DFT results

Calculations on ilmenite-type LiAsO$_3$(0001) surface with r2SCAN yield an ionization potential of 6.74 eV.